Calculated properties

DFT (r2SCAN) gives a (010)-oriented orthorhombic BeZnTe2 surface (Pna21, no. 33) (d_slab = 4.1 Å) an electron affinity of 2.92 eV.
r2SCAN+D3(BJ) predicts that Ir replacing Cd (Ir_{Cd}) in stannite Cu2CdSnTe4 (1 in every 4 substituted) (remark: doubtful) has a net spin moment of the cell of 0.500 μB and a largest spin moment on one atom of 0.181 μB.
DFT (PBEsol) predicts that Ta replacing Nb (Ta_{Nb}) in tetragonal NbCoAl (I4mm, no. 107) (1 in every 9 substituted) has a density of states within about 0.4 eV of the Fermi level of 0.858 states/eV per atom, a spin polarisation near the Fermi level of -0.50 %, a net spin moment of the cell of 0.430 μB and a largest spin moment on one atom of 0.055 μB.
r2SCAN+D3(BJ)-ATM predicts that a (101)-oriented tetragonal MgIn2Po4 surface (I-42m, no. 121) (d_slab = 11.4 Å) has an ionization potential of 5.12 eV.
r2SCAN+SOC predicts that the (10-10) surface of La3RhPt2Sn3 (P-62m) (19.7 Å film) has a work function of 2.72 eV.
DFT (r2SCAN) gives a (100)-oriented tetragonal LaScPt2Zn surface (I-4m2, no. 119) (d_slab = 8.1 Å) a work function of 3.39 eV.
optB88-vdW predicts that Cu substituting for Ge (site 2 of 3) in La2Pd3ZnGe4 (C222) (1 in 12) has a density of states within about 0.4 eV of the Fermi level of 0.427 states/eV per atom.
DFT (PBEsol) gives triclinic NaIBr3 (P-1, no. 2) a lattice constant a of 6.125 Å, a lattice constant b of 7.497 Å and a lattice constant c of 8.516 Å.
PET-MAD-S 1.6+D3(BJ) (machine-learned potential) predicts that CdZnTe2 (Cm) has a volume of 31.2 Å³/atom.
hybrid DFT (HSE06) predicts that a (100)-oriented orthorhombic Y2Se2Te surface (Immm, no. 71) (d_slab = 8.4 Å) has a computed smallest direct gap of 1.899 eV.
DFT (r2SCAN) gives a (110)-oriented cubic YScIrZn surface (F-43m, no. 216) (d_slab = 7.1 Å) a density of states within about 0.2 eV of the Fermi level of 0.713 states/eV per atom.
HSE12s predicts that the (100) surface of TaAuAl (P4/nmm) (8.5 Å film) has a density of states within about 0.2 eV of the Fermi level of 0.466 states/eV per atom.